| Formula | Functional | Remark | Reaction energy (each species adsorbed separately) [eV] |
|---|---|---|---|
| surface reaction CH3CHCH2N(CH3)CH3_ads → CH3CCH2N(CH3)CH3_ads + H_ads on NiSi(111), Ni/Si termination | r²SCAN+rVV10//rev-vdW-DF2 | not checked against measurements | -0.28 |